DFT results

We ran PBEsol (partly with r2SCAN force constants) + T-matrix and Boltzmann transport on a F interstitial in 3C-carborundum (defect charge +1, carrier-phonon scattering not included) (remark: the same calculation in r2SCAN missed its lab check on dopants that give free carriers; the defect's scattering is probably a little low; may not be converged in the phonon mesh; from a small supercell, whose images affect the defect strongly; rough, as an atom is too loosely held to be harmonic) and found that its critical defect concentration for a 10% drop in κ_L at 300 K is 9.1e+18 cm⁻³ and its critical defect concentration for a 50% drop in κ_L at 300 K is 1.6e+20 cm⁻³.

We ran ωB97X-D3(BJ) on gaseous Mo(NH2)2⁻ (quartet, anion of: diamidomolybdenum) and found that its Mo–N distance (center to ligand) is 2.006 Å and its N–Mo–N valence angle is 155 degrees.

When B substituting for Si paired with C substituting for O in alpha-quartz silicon(IV) oxide (Q = -1, S = 1, ~C1) is calculated with DFT-HSE06, the total spin population on the B atoms is 0.01 electrons, the total spin population on the C atoms is 1.67 electrons, the total spin population on the O atoms is 0.23 electrons and the total spin population on the Si atoms is 0.10 electrons.

When the gas-phase dissociation Ru(allyl)2(CO)2 → Ru(allyl)2(CO) + CO is calculated with ωB97M-V//ωB97X-D3(BJ) (remark: not checked against measurements), the bond strength (BDE, 0 K) is 1.52 eV.

We ran optB88-vdW//rev-vdW-DF2 on the surface reaction SiH₃CH₂CHCH₂* → SiH₂CH₂CHCH₂* + H* on the Si-terminated IrSi(011) surface (axes b < a < c) (remark: not checked against measurements; a pose with a barely broken bond is lower) and found that its surface reaction energy ΔE, each adsorbate in its own cell is -1.27 eV.

We ran DFT-r2SCAN on an O atom (of a hydroxyl; neighbours Ga at 1.92 Å (which has 5 O), In at 2.27 Å (6 O); H at 0.978 Å; 0.98 Å from the defect) at interstitial H (charge -1; as a hydroxyl; nearest metals Ga at 2.3 Å, Ga at 2.6 Å, Ga at 2.7 Å, In at 2.8 Å and Ga at 3.1 Å) in amorphous In-Ga-O with In:Ga = 1:2 (remark: such values missed their lab check; a learned potential made the glass; metals trap two of the electrons, and in HSE06 such forms are almost never as stable as charge +1; includes a lasting rearrangement of the glass) and found that its nuclear quadrupole coupling constant C_Q of ¹⁷O is 6.74 MHz and its quadrupole asymmetry parameter η is 0.58.

When an O atom (bonded to 2 In and 1 Zn; 3.72 Å from the defect) at an O vacancy holding one H (charge +1; as H on metal; the missing O was bonded to 1 In, 1 Ga and 1 Zn; nearest metals Ga at 2.0 Å, Zn at 2.0 Å, In at 2.5 Å, Zn at 3.2 Å and In at 3.4 Å) in glassy InGaZnO₄ is calculated with LAK on r2SCAN geometries (remark: such values missed their lab check; a learned potential made the glass), the nuclear quadrupole coupling constant C_Q of ¹⁷O is 4.51 MHz.

When Ru in place of one Sc atom 2.6 Å below the Sc-terminated ScSi(010) surface (axes c < a < b) is calculated with rev-vdW-DF2, the h_Ru above the clean-surface top atomic plane is -2.82 Å, the Ru offset from the lattice site is 0.39 Å, the Ru–Si nearest-neighbour distance is 2.48 Å, the net Bader charge of Ru is -0.63 e and the maximum relaxation distance of any host atom is 0.19 Å.

We ran B3LYP-D4/C-PCM with no outer waters on the doubly charged C₈H₄O₄ anion in the aqueous phase (singlet; ligand, in any protonation state: phthalate) and found that its highest harmonic vibrational frequency is 3199 1/cm.

When the second transition state in the aqueous cleavage of the In-O bond of [In(OH)3-OSi(OH)3]⁻ (a cluster model of a silicate of In) by H2O2 (keeping its O-O bond) (3 further explicit waters, etchant at 1 mol/L, a path on which the metal first binds the new group; at this point: 2 H transfers) is calculated with ωB97M-V/SMD//B3LYP-D4, the Wiberg bond order between the central In and the leaving O is 0.33, the IAO-derived charge of the indium center is 1.56 e and the IAO-derived partial atomic charge on the O being displaced is -0.98 e.

When the breaking of the germanium-hydrogen bond in GeH(SiH₃)₂-H (a molecular model of SiGe) by the F⁻ ion in water (explicit solvation by 3 further H2O, 1 mol dm⁻³ etchant, direct mechanism involving no adduct, as an alternative to the lowest route found) is calculated with PBE0-D3(BJ)/SMD//B3LYP-D4 (remark: this method missed its lab check; ωB97M-V's barriers for Ge and SiGe are far above those from measured etch rates), the overall free-energy barrier ΔG‡ (25 °C, largest climb from the reactants or any earlier minimum) is 185.7 kJ/mol.

We ran DFT (LDA) on GaN (wurtzite), Mg content 25% and Sn content 25% of cation sites (zero stress, single Ga₂₄Mg₁₂Sn₁₂N₄₈ SQS, monodomain state) (remark: not checked against measurements; the gap is narrow, which makes responses unsure) and found that its stiffness tensor element c11 is 276 GPa, its stiffness tensor element c12 is 117 GPa, its stiffness tensor element c13 is 94 GPa, its stiffness tensor element c33 is 285 GPa and its stiffness tensor element c44 is 72 GPa.

When N on O's site next to Si on Hf's site in monoclinic HfO2 (P21/c) (charge -1, at a 4-fold site of O, C1 symmetry, local vibrational mode: the highest of 2, mainly a stretch of O-Si) is calculated with DFT-r2SCAN, the fraction of the mode's kinetic energy on one O atom 1.66 Å from the defect Si atom is 0.57, the proportion of the vibrational mode's kinetic energy localised on the silicon of the defect is 0.27 and the fraction of the mode's kinetic energy on one O atom 1.68 Å from the defect Si atom is 0.02.

We ran r2SCAN+rVV10 on polar orthorhombic (Pca21) Hf0.5Zr0.5O2 with Ge on 3.12% of the cation sites and uncompensated vacancies on 1.56% of the O sites (stress-free, one quasi-random Zr16Hf15GeO63 cell, single domain, axis 1 the long one and 3 along the polarization as counted from fluorite) (remark: not checked against measurements) and found that its stiffness tensor element c11 is 370 GPa, its stiffness tensor element c22 is 373 GPa, its stiffness tensor element c33 is 363 GPa, its stiffness tensor element c23 is 117 GPa, its stiffness tensor element c13 is 103 GPa and its stiffness tensor element c12 is 138 GPa.

We ran r2SCAN+rVV10 on rescaled r2SCAN geometries on vacancy-trapped phosphorus in copper (Fm3̄m) (vacancy creation plus P insertion from a P2 gas reservoir, P–Cu coordination number 12) (remark: not checked against measurements) and found that its E_sol (no ZPE) is -1.09 eV and its ZPE-corrected solution energy (ZPE from r2SCAN) is -1.08 eV.

We ran r2SCAN+rVV10 on the reaction Si-CH3 + CH3OH → Si-OCH3 + CH4 of one molecule with one Si-CH3 bond in hydrogenated amorphous silicon carbonitride (a-SiCN:H, 39 at.% H, Si₃₆N₂₂C₂₈H₅₄ cell) (transition state of attack on Si bonded to 2 N and 2 C, at one 1.86 Å bond chosen for a low-energy TS, the leaving C linked to 3 H and 1 Si with angles of 110°, 111° and 112° to that bond) (remark: the glass is a bond-switching model) and found that its net Bader charge of the silicon atom under attack is 2.99 e, its Bader charge on the leaving C atom is -0.58 e, its Bader effective charge of the O atom originating from the molecule is -1.31 e and its Bader effective charge of the H atom that undergoes transfer is 0.55 e.